Computed values

bare InAs(110) surface, reaction Be (adatom) + In (top layer) → Be (top layer) + In (adatom) (an adatom's exchange into the top layer), surface cell area 1.57 nm²
functional: transition-state theory on RPBE//r2SCAN+rVV10
remark: not checked against measurements
log10 of the rate constant in s⁻¹ at 400 °C: 11.4
log10 of the rate constant in s⁻¹ at 550 °C: 11.7
log10 of the rate constant in s⁻¹ at 700 °C: 11.8

clean (110) facet of W, inhibitor layer of imidazole (bound by imidazole → C3H3N2* + ½ H2), 1.48 nm² surface unit cell
functional: optB88-vdW//r2SCAN+rVV10
remark: r2SCAN+rVV10 missed its lab check on layers' densities and losses
saturation coverage, until sites run out or further molecules gain over 2.0 eV less than the first: 6.1 molecules per nm²

LiCaGe2 [Pnma], r2SCAN structure, axes b < a < c
functional: HSE06 + Boltzmann transport with a constant mean free path
remark: the same calculation in r2SCAN missed its lab check; so anisotropic that a polycrystal's value can lie far from the mean
Hall carrier density at 295 K from the absolute value of the average Hall coefficient: 0.818 ×10²² cm⁻³
μ_Hall/ℓ (T = 295 K, MFP ℓ in nm): 2.59 cm² V⁻¹ s⁻¹

regular Si–O bond near the a-SiO₂/a-InGaZnO₄ interface (model 2), 2.1 Å into the amorphous SiO2 from interface 1, total charge 0, reaction: Si-O + HF → Si-F + H-O
functional: r2SCAN + transition-state theory with a kT/h prefactor
remark: one path at one site in one model; may include a change elsewhere in the stack; not checked against measurements
log10(k_f/s⁻¹) with zero-point energy correction at 125 °C: -11.0
log10(k_f/s⁻¹) with zero-point energy correction at 400 °C: -1.0
log10 of the ZPE-corrected reverse rate constant in s⁻¹ at 125 °C: 3.6
log10 of the ZPE-corrected reverse rate constant in s⁻¹ at 400 °C: 7.6

AlN (wurtzite), Y content 8.33% of cation sites, (0001) thin film under -3% biaxial strain, one quasirandom Al₄₄Y₄N₄₈ supercell
functional: LDA
remark: the same calculation in r2SCAN+rVV10 missed its lab check
ε_xx^∞ (x ⊥ c): 4.74
electronic dielectric constant along [0001]: 4.98

4H-SiC, H–P complex (Hᵢ–P_Si), ground-state structure at each charge state q
functional: r2SCAN
remark: the pair may not be bound; not checked against measurements
relaxation volume in charge state +2 with the Fermi level at the valence band maximum: 0.1 Å3
relaxation volume ΔV_rel of the +2 charge state, Fermi energy at the conduction band edge: 0.8 Å3
linear strain dependence of the formation energy under in-plane biaxial tension on (001), defect charge +2, Fermi level pinned at the valence band edge: -60 meV/%
dE_f/dε for uniaxial stress ∥ [100] (ε > 0 in tension, q = +2, E_F = E_VBM, min. over orientations): -51 meV/%
strain coefficient of the formation energy (tension positive) for uniaxial loading along [100] with free lateral relaxation, most positive over orientations, charge +2, Fermi level at E_V: -4 meV/%

HCl + Ti(OH)₃(NHTi(OH)₃) → Ti(OH)₃(NH₂) + TiCl(OH)₃ (in water), undissociated species, c = 1 mol/L, pure H2O as implicit solvent only
functional: ωB97M-V/C-PCM//B3LYP-D4
remark: checked against only a few measurements
Gibbs free energy of reaction at 25 °C: -112.0 kJ mol⁻¹

1 ML H(fcc)/Ru(0001), O atom (in C2H2F3O2; bonded to H and C) of reacted CF3COOH (turned into C2H2F3O2 (with H from the slab, on Ru)), surface concentration Γ = 0.99 nm⁻²
functional: PBEsol ΔSCF on r2SCAN+rVV10 geometries
remark: not checked against measurements; other products may be lower
O 1s core-electron binding energy shift (ΔCEBE) from the O with bonded neighbours H and C in CF₃COOH vapour, once the pre-adsorption work function is added to the surface value: -3.24 eV

pristine C54-TiSi₂(001), reaction MoO2Cl2 → MoOCl2* + O* at a full inhibitor layer of 3-hexyne (bound by hexyne → C6H9* + H*; 2.6 per nm²), cell footprint 1.57 nm², gas pressure set to 10 Pa
functional: transition-state theory on r2SCAN+rVV10
remark: not checked against measurements; from a constrained structure, not a true saddle; its electronic state is in doubt; the product can fall back, so it assumes a further step that takes 1 s; the slab has a lower form; with estimated vibrations
common logarithm of the net per-site reaction rate in s⁻¹ at 250 °C, competition from other reactions ignored: -6.6
common logarithm of the net per-site reaction rate in s⁻¹ at 400 °C, competition from other reactions ignored: -4.8
common logarithm of the net per-site reaction rate in s⁻¹ at 550 °C, competition from other reactions ignored: -3.7

the coherent interface of C54 TiSi2(001) with O-terminated α-quartz SiO2(0001), matched at 1:1 surface cells, rotated by 0.1°, SiO2 strained by -2.9% and -3.4%, with a the shortest axis and c the longest
functional: r2SCAN
remark: an idealized interface; the partner is strained, as a thick film wouldn't be
shortest distance between silicon and oxygen atoms on opposite sides of the interface: 1.65 Å
shortest Si-Si distance across the interface: 2.88 Å
shortest distance between titanium and oxygen atoms on opposite sides of the interface: 1.94 Å
shortest distance between titanium and silicon atoms on opposite sides of the interface: 2.91 Å

β-Si₃N₄ [P6₃/m], P atom occupying a Si lattice site (PSi), charge state +1, free-carrier scattering neglected, defect concentration 1 × 10²⁰ cm⁻³, directionally averaged
functional: HSE06 (partly with r2SCAN force constants) + T-matrix and Boltzmann transport
remark: the same calculation in r2SCAN missed its lab check on dopants that give free carriers; the defect's scattering is probably a little low; this method makes the pure crystal's conductivity far too high; a defect's relative effect may be much too large
relative lowering of the 300 K lattice thermal conductivity: 8.5 %

nitrogen-on-oxygen substitutional defect in InGaZnO₄ (amorphous), at an O site with original In–O bond lengths of 2.05, 2.06 and 2.12 Å, E_F at the CBM, referenced to ½N₂ and ½O₂
functional: HSE06 (relaxed in HSE06)
remark: a learned potential made the glass; not checked against measurements, and a related check on crystals missed; one site in one model; includes a lasting rearrangement of the glass
energy required to form the defect in charge state +1: 5.81 eV

gaseous IrCp(OH2), name: aqua(cyclopentadienyl)iridium
functional: ωB97M-V//ωB97X-D3(BJ)
remark: not checked against measurements
vertical detachment energy (VDE) of the anion as a loosely bound fragment complex: 1.47 eV

gas-phase reaction BCl2(NHtBu) → BCl2 + NHtBu
functional: a collision-limit estimate on CCSD(T)//PBE0-D3(BJ)
remark: not checked against measurements
log10 k_∞ (s⁻¹), upper bound, 200 °C: -39.3
log10 k_∞ (s⁻¹), upper bound, 300 °C: -28.9
log10 k_∞ (s⁻¹), upper bound, 400 °C: -21.6

gaseous RhH(CO)3⁻, doublet, anion of: tricarbonylhydridorhodium
functional: ωB97X-D3(BJ)
Rh–H interatomic distance: 1.585 Å
central atom–ligand distance d(Rh–C): 1.909 Å
angle subtended at Rh by two C atoms: 120 °
bond angle ∠(C–Rh–H): 90 °

dissociative (e,2e) ionization of gas-phase CH₃OO to CH₃⁺ and neutral O₂, parent molecule: methylperoxyl radical
functional: PBE0-D3(BJ)//ωB97X-D3(BJ)
remark: not checked against measurements
thermodynamic threshold energy at 0 K: 11.23 eV

amorphous In-Ga mixed oxide with a molar In-to-Ga ratio of 1:5, O atom (neighbours Ga at 1.85 Å (which has 4 O), Ga at 1.89 Å (3 O), Ga at 1.96 Å (6 O); 3.03 Å from the defect) at an O vacancy (charge +1; the missing O was bonded to 3 Ga; nearest metals Ga at 1.6 Å, Ga at 1.8 Å, Ga at 2.1 Å, Ga at 3.2 Å and Ga at 3.9 Å)
functional: HSE06 on r2SCAN geometries
remark: not checked against measurements; a learned potential made the glass; this form is never the stable one in HSE06
oxygen-17 isotropic hyperfine coupling (HFC): -40.6 MHz
principal ¹⁷O hyperfine coupling constant of smallest magnitude: -27.5 MHz
principal value of A(¹⁷O) with the second-largest magnitude: -28.0 MHz
oxygen-17 principal hyperfine parameter A of largest magnitude: -66.5 MHz

tetragonal SrRh₂Ge₂ [I4/mmm], relaxed using the r2SCAN functional
functional: r2SCAN + spin-orbit coupling
ρ₀λ product along a (constant mean free path approximation): 24.1 ×10⁻¹⁶ Ω m²
product of bulk resistivity and electron mean free path for current along c, with constant mean free path: 17.0 ×10⁻¹⁶ Ω m²
constant-mean-free-path ρλ (harmonic mean over the three principal axes): 21.1 ×10⁻¹⁶ Ω m²

a-HfSiO₄, reaction Si-O + H2 → Si-H + H-O of one molecule with one Si-O bond, at one 1.62 Å bond picked for a low transition state, with the attacked Si bonded to 4 O, and the leaving O to 1 Si and 2 Hf at angles of 98° and 155° to the bond, in the product
functional: r2SCAN+rVV10
remark: a learned potential made the glass; other bonds change too; the attacked bond doesn't fully break
QTAIM charge of the attacked Si center: 3.18 e
Bader charge of the leaving oxygen: -1.46 e
Bader effective charge of the attacking H atom from the molecule: -0.68 e
net atomic charge of the transferred H from Bader analysis: 0.67 e

amorphous In-Zn mixed oxide with a molar In-to-Zn ratio of 2:1, O atom (bonded to 3 In and 1 Zn; 2.93 Å from the defect) at an O vacancy (charge 0; the missing O was bonded to 3 In; nearest metals In at 1.4 Å, In at 2.1 Å, In at 2.4 Å, In at 3.3 Å and In at 3.3 Å)
functional: r2SCAN
remark: such values missed their lab check; a learned potential made the glass
¹⁷O NMR quadrupolar coupling parameter C_Q: -2.49 MHz
η_Q: 0.73

electron-impact ion-pair formation from gas-phase GaCl₂ giving GaCl⁺ and Cl⁻
functional: r2SCAN-D4//ωB97X-D3(BJ)
remark: not checked against measurements
thermodynamic threshold energy at 0 K: 8.50 eV

zinc-blende AlAs [F4̄3m], vacancy–vacancy complex (VAs–VAl), charge -2, atom: Al with 4 As at 2.40 to 2.50 Å, 3.9 Å from the defect
functional: HSE06 ΔSCF on r2SCAN geometries
remark: such values missed their lab check, which had only other elements
E_B(Al 2p) − E_B(Al 2p, perfect crystal): -0.83 eV

amorphous InGaZnO_x (In/Ga/Zn molar ratio 4/2/3), O atom (bonded to 1 Ga and 2 Zn at 1.82 to 1.92 Å), sample 3, generated by quenching, no defect introduced
functional: HSE06 on r2SCAN geometries
remark: such values missed their lab check; a learned potential made the glass; the sign means little, as η is near 1
¹⁷O NMR quadrupolar coupling parameter C_Q: -4.82 MHz

Ca and Si co-doped wurtzite GaN (16.7% and 16.7% of cation sites, respectively), (0001) thin film under -2% biaxial strain, one quasirandom Ga₃₂Ca₈Si₈N₄₈ supercell
functional: r2SCAN+rVV10
remark: not checked against measurements
lattice parameter a: 3.169 Å
unit-cell dimension along the c axis: 5.276 Å